Simulation summary

| compound | space group | case | functional | E_strain [meV atom⁻¹] | ⟨σ∥⟩ (tension positive) [GPa] |
|---|---|---|---|---|---|
| rhombohedral In2Sc5N7 | R-3m | biaxial ε∥ = +2.25%, (0001) plane | PET-OMat-S (machine-learned potential) | 15.20 | 8.800 |
| PbBiFeTiO6 | Imm2 | +2% biaxial strain in the (001) plane | PET-OMat-S (machine-learned potential) | 4.856 | 2.841 |